Zn₂Mg₂Na₄Sb₃As (Fmm2) by DFT (PBEsol) → formation enthalpy -0.3 eV/atom
Fe₃Ru₃ZrHf₂Si₃ (Imm2) by MACE-MPA-0 (machine-learned potential) → formation enthalpy -0.6 eV/atom